Computed values

WZrS2Te2 (space group Pm), +2.4% uniaxial strain along [010]; r2SCAN+rVV10; D(E) averaged from about 0.4 eV below to about 0.4 eV above EF: 0.295 states/eV per atom
FeSb (iron monoantimonide) (space group P63/mmc), spins alternating (0001) planes; GGA-PBE; D(E) averaged from about 0.4 eV below to about 0.4 eV above EF: 1.359 states/eV per atom; largest on-site spin moment: 0.001 Bohr magnetons; ΔE relative to the FM-initialized calculation: 142.3 meV per Fe atom